Computed values

When ordered LaBr2I0.5Cl0.5 [Amm2, no. 38] is calculated with PBEsol, the ⟨ε∞⟩ is 4.418 and the zero-frequency electronic refractive index (directional average) is 2.102.

When NaAcSbH [P-6m2, no. 187] is calculated with r2SCAN (remark: doubtful), the ⟨ε∞⟩ is 9.727 and the zero-frequency electronic refractive index (directional average) is 3.119.

When SrNiSO6 [P312, no. 149] is calculated with PBEsol (remark: doubtful), the ⟨ε∞⟩ is 6.574 and the zero-frequency electronic refractive index (directional average) is 2.564.

When orthorhombic NiGe (biaxially strained by -1% in the (001) plane) is calculated with r2SCAN (remark: without LO-TO splitting), the highest Γ-point phonon frequency is 285 cm⁻¹.

We ran PBEsol on Y2AgSn [Fm-3m] and found that its bulk modulus K is 74 GPa.

We ran PBEsol on ordered PbCdS1.5Se0.5 [R-3m, no. 166] (shear strain of +1.2% between the [1-100] and [0001] directions) and found that its calculated lowest direct bandgap is 0.799 eV.

We ran PBEsol on LaPd2Sn2 [C2/m] and found that its lowest optical-branch frequency at the BZ center (negative for an imaginary mode) is 61.05 cm⁻¹.

When Sb4O2S2TeSe [Cm] is calculated with rVV10 (remark: doubtful), the electron effective mass is 0.27 m₀.

We ran HSE12s on Cu2Al3 [P-3m1] (on the lattice of Pt2Al3) and found that its average DOS within approximately ±0.2 eV of the Fermi level is 0.256 states/eV per atom.

We ran PBEsol on ordered GaP0.4As0.6 [I-4m2, no. 119] and found that its isotropic shear modulus μ (Hill approximation) is 47.21 GPa, its Young's modulus E in the Hill approximation is 117.2 GPa, its elastic stiffness constant C11 is 147.5 GPa, its elastic stiffness constant C12 is 26.15 GPa and its elastic stiffness constant C13 is 53.64 GPa.

We ran PBEsol on Zn3SSe2 [Cmc21, no. 36] and found that its cell volume per atom is 21.3 Å3/atom.

We ran PBEsol on MgScInGa [Pmmm, no. 47] and found that its electrical resistivity at 300 K is 9.4 micro-ohm cm.

When Y3Te2Se [P-3m1] is calculated with PET-OMat-S (machine-learned potential), the formation energy from the elements is -1.47 eV/atom.

We ran PBEsol on Ta2Pd [I4/mmm] and found that its lowest optical-branch frequency at the BZ center (negative for an imaginary mode) is 95.05 cm⁻¹.

When SrGaAlTe4 [P4/nbm] is calculated with PET-OMat-S (machine-learned potential) (remark: without LO-TO splitting), the highest Γ-point phonon frequency is 322 cm⁻¹.

We ran PET-OMAD-S (machine-learned potential) on ordered PbS0.8Se0.2 [R-3m, no. 166] (remark: without LO-TO splitting) and found that its highest Γ-point phonon frequency is 219 cm⁻¹.

When LiLaNCl [R3m, no. 160] is calculated with MGGAC (remark: doubtful), the electron effective mass is 0.81 m₀.

We ran PET-OMat-S (machine-learned potential) on Ti3Mo2Al [P4/mmm, no. 123] and found that its cell volume per atom is 16.1 Å3/atom.

We ran LDA on spinel CdIn2O4 [Fd-3m] and found that its refractive index difference ne − no is 0.000.

We ran rSCAN on KPd2H [Fd-3m, no. 227] (remark: doubtful: it includes the strain energy of another functional's geometry) and found that its formation energy from the elements is -0.22 eV/atom.

When TiPt5P [P4/mmm, no. 123] is calculated with PBEsol, the formation energy from the elements is -0.71 eV/atom.

When D022 NbAl3 [I4/mmm, no. 139] is calculated with LAK, the average DOS within approximately ±0.2 eV of the Fermi level is 0.143 states/eV per atom.

We ran PBEsol on Ti2FeIr2PdAl2 [P-4m2, no. 115] (biaxially strained by -2% in the (001) plane) and found that its average DOS within approximately ±0.2 eV of the Fermi level is 0.422 states/eV per atom, its spin polarization P close to the Fermi level is -8.13 %, its maximum atom-resolved spin moment is 0.425 μ_B, its strain-induced change in total energy is 3.662 meV per atom and its ⟨σ∥⟩ (tension positive) is -1.633 GPa.

We ran LDA on CoNi3Ag2 [P2/m, no. 10] (lattice parameters set to CoNi3Cu2 values) and found that its total magnetic moment per atom is 0.50 μB per atom.

When Zn2C [P63/mmc, no. 194] is calculated with PBEsol+D3(BJ), the cell volume per atom is 13.3 Å3/atom.

When CaMgO2 [Pmmn, no. 59] ((001) biaxial strain, ε∥ = +2.4%, ε⊥ = 0) is calculated with r2SCAN (remark: without LO-TO splitting), the highest Γ-point phonon frequency is 525 cm⁻¹.

When W2Ni [Cmmm, no. 65] is calculated with r2SCAN, the lowest optical-branch frequency at the BZ center (negative for an imaginary mode) is 116.0 cm⁻¹.

We ran MACE-MPA-0 (machine-learned potential) on RuAuF6 [R-3, no. 148] (remark: not the ground state) and found that its lowest optical-branch frequency at the BZ center (negative for an imaginary mode) is 64.07 cm⁻¹.

When InYAuAg [F-43m, no. 216] is calculated with LDA, the Poisson's ratio (Hill) is 0.378, the isotropic aggregate VP is 3.730 km/s, the vt (polycrystal) is 1.652 km/s and the Debye temperature (elastic) is 205.8 K.

When B20 CoSi (uniaxially strained by +3% along [111]) is calculated with HSE06, the cell volume per atom is 10.5 Å3/atom.

We ran HSE03 on TiAlH6 [R-3, no. 148] (lattice parameters set to CrAlH6 values) and found that its total magnetic moment per atom is 0.12 μB per atom.

We ran HSE06 on La4Co3IrGe4 [I-42m, no. 121] (remark: doubtful) and found that its cell volume per atom is 22.0 Å3/atom.